In2AlAs2Sb [P3m1] was studied in PBEsol, where its formation energy equals -0.2 eV per atom.
A neutral arsenic-on-indium antisite (As(In)) (site 4 of 6) in In₆Ga₂PAs₇ [Pm, monoclinic] (32-atom simulation cell) was studied in r2SCAN+D3(BJ)-ATM, where its calculated widest gap near the Fermi level equals 0.209 eV and its calculated gap between filled and empty levels equals 0.209 eV.
the lithium tantalum niobium oxide Li₂TaNbO₆ [R3̄, rhombohedral] was studied in PBEsol, where its electron effective mass equals 0.60 electron masses.
Cl substituting for Se (site 5 of 5) in Cd4Hg2SSe5 [P3m1] (1 in 15) was studied in PBE (remark: doubtful: it includes the strain energy of another functional's geometry), where its substitution energy equals -0.3 eV.
An isolated sheet of hafnium tin sulfide HfSn₂S₆ was studied in revPBE, where its hole mass (harmonic mean over directions) equals 0.439 m_e.
Within LDA, the intermetallic FeCo₃(001) surface [C2/c, monoclinic] (d_slab = 4.0 Å) is found to have a magnetic moment of 1.9 μB per atom.
A neutral cadmium vacancy (V(Cd)) in BaCdPF [P4/nmm, tetragonal] (32-atom simulation cell) was studied in PBE+D3(BJ) (remark: doubtful: the moment doesn't fit the electron count, so bands are partly filled on this k-mesh), where its net spin moment of the cell equals 0.659 μB and its largest spin moment on one atom equals 0.088 μB.
A carbon dopant on a nitrogen site (C(N)) (next to 3 Si) in Ge₃Si₃N₈ [P6̄, hexagonal] (substitution level 1/16) was studied in HSE06@PBE, where its calculated gap between filled and empty levels equals 1.894 eV, its net spin moment of the cell equals 1 μB and its largest spin moment on one atom equals 0.231 μB.